Simulation summary

## *CH2N → *CH2 + *N on C54-TiSi2(111) (Si-terminated)
optB88-vdW//rev-vdW-DF2 results
remark: the same calculation in rev-vdW-DF2 missed its lab check
Ea from the adsorbed reactant: 0.73 eV

## amorphous InGaZnO4 (cooled at 3 K/ps), O atom (bonded to 1 In, 1 Ga and 1 Zn; 3.26 Å from the defect) at interstitial H (charge -1; as H on metal; nearest metals Zn at 1.8 Å, Zn at 2.0 Å, Ga at 2.0 Å, Ga at 2.8 Å and Zn at 3.1 Å)
r2SCAN meta-GGA results
remark: such values missed their lab check; a learned potential made the glass; usually not the lowest form at this charge
nuclear quadrupole coupling constant C_Q of ¹⁷O: 5.82 MHz
quadrupole asymmetry parameter η: 0.21

## β-Si3N4(0001) (NH2: 6.0 nm⁻², NH: 6.0 nm⁻²), band of the N-H stretch of hydrogen-bonded NH bonded to two Si (one mode per cell) at the reacting site after the step N-H* + SiH3(NiPr2) → N-SiH3* + HNiPr2, in-plane cell area of 1.5 nm²
r2SCAN+rVV10 results
remark: such values missed their lab check in r2SCAN+rVV10; the product may have lower forms
harmonic frequency: 3401 cm⁻¹
ω_harm (D in place of H): 2486 cm⁻¹

## gas-phase addition of N2H4 to Ta((CH3)3CN)(N(CH3)2)3 to give Ta((CH3)3CNH)(N(CH3)2)3(NH2NH) (with N2H4 as the second reactant)
transition-state theory with Eckart tunneling on r2SCAN-D4//ωB97X-D3(BJ) results
remark: not checked against measurements; may be far slower at low pressure
log10 of the high-pressure-limit rate constant (cm³ molecule⁻¹ s⁻¹) at 100 °C: -19.7
log10 of the high-pressure-limit rate constant (cm³ molecule⁻¹ s⁻¹) at 200 °C: -18.7
log10 of the high-pressure-limit rate constant (cm³ molecule⁻¹ s⁻¹) at 300 °C: -18.0
log10 of the high-pressure-limit rate constant (cm³ molecule⁻¹ s⁻¹) at 400 °C: -17.5

## bond scission of adsorbed Al(CH3)I that gives Al(CH3)* and I* on molybdenum (110)
harmonic transition-state theory on r2SCAN+rVV10//rev-vdW-DF2 results
remark: the same calculation in rev-vdW-DF2 missed its lab check on barriers; an adsorbate has partly split; a pose with a barely broken bond is lower; an earlier saddle may be higher
log10 of the forward rate constant in s⁻¹ at 200 °C: 12.6
log10 of the forward rate constant in s⁻¹ at 300 °C: 12.6
log10 of the forward rate constant in s⁻¹ at 400 °C: 12.6

## bond scission of adsorbed CH3C(CH2)CH3 that gives CH3C(CH2)CH2* and H* on ruthenium (10-11)
harmonic transition-state theory on optB88-vdW//rev-vdW-DF2 results
remark: the same calculation in rev-vdW-DF2 missed its lab check on barriers
log10 of the forward rate constant in s⁻¹ at 200 °C: 11.0
log10 of the forward rate constant in s⁻¹ at 300 °C: 11.3
log10 of the forward rate constant in s⁻¹ at 400 °C: 11.6
log10 kb (s⁻¹ per site, unit coverages) at 300 °C: 6.2
log₁₀ of the surface reaction probability per collision from the gas phase at 300 °C: 0.0

## the gas-phase ion-pair formation e⁻ + InMeI → InMe⁺ + I⁻ + e⁻
PBE0-D3(BJ)//ωB97X-D3(BJ) results
remark: not checked against measurements
thermochemical threshold at 0 K: 6.11 eV

## OH-covered wurtzite ZnO(10-10) with 3.0 terminal OH nm⁻², 3.0 bridging OH nm⁻² and 3.0 H2O nm⁻², band of the antisymmetric O-H stretch of hydrogen-bonded OH2 bonded to Zn (4 modes per cell), in-plane cell area of 1.3 nm²
DFT (PBEsol) results
remark: not checked against measurements
IR intensity per cell with the field normal to the surface: 200 km/mol

## gas-phase dissociation BH2(NEt2) → BH2 + NEt2
ωB97M-V//ωB97X-D3(BJ) results
remark: not checked against measurements
bond cleavage energy at 0 K: 5.63 eV

## Ir(111), with a quarter layer of O in fcc hollows (2×2), surface O atom (bonded to Ir, and to Si of the adsorbate; 0.8 Å above the adsorbate-free surface's top heavy atom) beside reacted SiCl4 (split into Cl3Si (on Ir and O) and Cl (on Ir)), coverage 0.98 per nm²
r2SCAN ΔSCF on r2SCAN+rVV10 geometries results
remark: its lab check passed, but had no case like this; other products may be lower
O 1s BE (vs. EF, one-point calibration to experiment): 529.86 eV

## metal-ferroelectric-metal stack of (001)-oriented Pca2_1 Hf0.5Zr0.5O2 and W(001) electrodes at zero bias, 8 cation monolayers, no alloy disorder, single-domain state, abrupt contacts to bcc W strained onto the film, P defined relative to centrosymmetric cubic fluorite
spin-polarized r2SCAN+rVV10 on geometries relaxed without spin results
remark: the same calculation in HSE06 missed its lab check; the electrode is strained by up to 5.2%
EC − EF at the interface that the polarisation points away from: 1.41 eV
φBn at the interface where P points from the film into the electrode: 1.62 eV
p-type Schottky barrier with polarisation pointing away from the interface: 3.19 eV
depth of the valence-band maximum below the electrode Fermi level (P toward the interface): 2.98 eV

## gas-phase dissociation HfCp(OMe)⁺ → Hf(OMe) + Cp⁺
ωB97M-V//ωB97X-D3(BJ) results
remark: not checked against measurements
ΔE_diss(0 K): 6.66 eV

## orthorhombic Hf0.5Zr0.5O2 slab between the (111) surfaces of two TiN electrodes, Hf atom (bonded to 6 O at 2.04 to 2.42 Å; 2.7 Å into the orthorhombic Hf0.5Zr0.5O2 from the electrode's outer plane that the polarization points away from) in a stack
r2SCAN meta-GGA results
remark: one small model of the interface; the stack's own moments are left out
hafnium net charge from Bader partitioning of the ground-state density: 2.25 e
on-site electron population difference, core-hole state minus ground state, in bands within ~1 eV of EF: 0.65

## bixbyite indium oxide, complex formed by substitutional Sn on the In site and the O self-interstitial (Sn_In–O_i), -1 charge state, on the indium site with 6 oxygen neighbors between 2.13 and 2.23 Å
r2SCAN meta-GGA results
remark: such values missed their lab check, which had only other elements
initial-state In 3d core-level binding energy shift relative to the pristine crystal, averaged over 2 atoms at 2.8 Å from the defect center (lower value of 2 inequivalent site types at that distance): -0.57 eV
In 3d BE(defective) − BE(pristine), initial state only, single atom, higher-valued of 2 kinds of site at 2.8 Å from the defect centre: -0.21 eV
defect-induced change in the 3d binding energy of one indium atom 3.4 Å from the center of the defect (initial-state model, relative to the perfect crystal): -0.30 eV
defect-induced change in the 3d binding energy of one indium atom 3.5 Å from the center of the defect (initial-state model, relative to the perfect crystal): -0.32 eV

## hexagonal titanium [P63/mmc], N atoms randomly occupying interstitial sites, 3.1 defects per 100 lattice sites
r2SCAN on PBEsol geometries results
Fermi-level DOS per atom: 0.72 states/(eV atom)

## bond-switch-generated a-SiO2 of normal density, one H2 molecule, lowest-energy solute site in one amorphous cell, centred 2.83 Å from the nearest atom of the solute-free host, minimum solute–host separation r(H–O) = 2.53 Å
rev-vdW-DF2 on r2SCAN+rVV10 geometries results
remark: not checked against measurements; the glass is a bond-switching model
binding energy of the dissolved species in the host (free gas as zero, negative if bound): -0.11 eV

## the gas-phase reaction PMe3 → PMe2 + Me
a collision-limit estimate on CCSD(T)//PBE0-D3(BJ) results
remark: not checked against measurements
upper limit of log10 k∞ (k∞ in s⁻¹) at 200 °C: -14.6
upper limit of log10 k∞ (k∞ in s⁻¹) at 300 °C: -8.8
upper limit of log10 k∞ (k∞ in s⁻¹) at 400 °C: -4.7

## diffusion of the Si vacancy along the metastable form of the coincidence interface of C54 TiSi2(001) with N-terminated wurtzite AlN(000-1), 4 surface cells matched to 9, twisted by 0.1°, AlN under 2.5% and 1.9% strain, shortest axis taken as a and longest as c
DFT (PBEsol) results
remark: the same calculation in r2SCAN missed its lab check; an idealized interface; may depend on the cell's width; the clean interface may be only metastable
energy barrier to migration along [110]: 2.22 eV
migration barrier in the plane, perpendicular to [110]: 2.22 eV
lowest-direction migration energy relative to bulk: 1.73 eV
migration barrier in the easiest direction minus the bulk's, plus the segregation energy: -0.79 eV

## GaN (wurtzite), Li content 12.5% and Ta content 12.5% of cation sites, fully relaxed Ga36Li6Ta6N48 supercell, one special quasi-random structure
r2SCAN+rVV10 results
average QTAIM atomic charge of Ga: 1.65 e
average QTAIM atomic charge of Ta: 2.52 e
average QTAIM atomic charge of Li: 0.87 e
average QTAIM atomic charge of N: -1.66 e

## H3PO4-mediated Si–O bond scission in the SiO2 model cluster Si(OSiH3)3-OSiH3 in water, associative pathway, 3 additional explicit waters, etchant concentration 1 mol/L
r2SCAN-D4/SMD//B3LYP-D4 results
remark: this method missed its lab check
Gibbs energy change ΔG for forming the prereaction complex from the separated reactants at 25 °C: 29.4 kJ mol⁻¹
relative free energy ΔG of the adduct IM1 at 25 °C (separated reactants taken as zero): 63.0 kJ mol⁻¹
ΔG of TS2 vs. separated reactants (H transfer, 25 °C): 70.2 kJ mol⁻¹
Gibbs free energy change from the separated reactants to the second intermediate, an adduct, at 25 °C: 73.9 kJ mol⁻¹
ΔG of the product complex vs. separated reactants (25 °C): 33.5 kJ mol⁻¹

## AlCl3 on clean Cu2O(111), undissociated, 0.81 molecules/nm²
HSE06-D3//r2SCAN+rVV10 results
remark: not checked against measurements; distant slab atoms move, so it may depend on the cell's size; the surface is metastable, as it has a lower form
E(adsorbate/surface) − E(surface) − ½E(Al2Cl6): -3.22 eV

## Ge (Fd-3m) doped with 0.781 at.% substitutional Sb (3.4×10²⁰ cm⁻³), neutral dopants on a regular lattice, r2SCAN cell of the dopant-free crystal, SOC off, L valley used for the CBM
r2SCAN meta-GGA results
remark: the same calculation in HSE06 missed its lab check; the sampled k-points may miss some valleys
optical gap widening in a charged cell of the undoped host with as many extra electrons and a uniform positive background: 0.370 eV
optical effective mass of the undoped host with the same number of electrons added in a jellium background: 0.145 m₀
unscreened plasma energy ħω_p of the undoped host at the same electron density in jellium: 1.80 eV

## the intermediate in the aqueous cleavage of the Ge-S bond of Ge(OH)3-SGeH3 (a cluster model of sulfur-passivated germanium) by HCl, 3 further explicit waters, etchant at 1 mol/L, its parts already together, associative path; at this point: adduct
ωB97M-V/SMD//B3LYP-D4 results
Wiberg bond order between the central Ge and the leaving S: 0.53
IAO atomic charge at the Ge centre: 1.48 e
IAO charge q(S) of the leaving atom: -0.22 e
Wiberg bond index of the newly formed Ge–Cl bond: 0.63

## amorphous Ga2O3, O atom (bonded to 3 Ga; 3.84 Å from the defect) at an O vacancy (charge 0; the missing O was bonded to 3 Ga; nearest metals Ga at 1.5 Å, Ga at 1.7 Å, Ga at 2.2 Å, Ga at 3.3 Å and Ga at 3.5 Å)
r2SCAN meta-GGA results
remark: such values missed their lab check; a learned potential made the glass
nuclear quadrupole coupling constant C_Q of ¹⁷O: 5.37 MHz
quadrupole asymmetry parameter η: 0.59